Simulation summary

## GaAlSb2 (P-4m2), P-4m2 order with 67% unlike pairs
PET-OMAD-S+D3(BJ) (machine-learned potential) results
relative energy vs. the P-4m2 ordering with 22% heteroatomic pairs: 2.455 meV atom⁻¹